a-InGaZnO₄ at a low density of 4.75 g/cm³, O atom (bonded to 1 In and 2 Ga at 1.81 to 2.23 Å), defect-free, melt-quenched sample 1; r2SCAN with semicore states (remark: such values missed their lab check; a learned potential made the glass; the sign means little, as η is near 1); ¹⁷O quadrupolar coupling constant C_Q: 3.81 MHz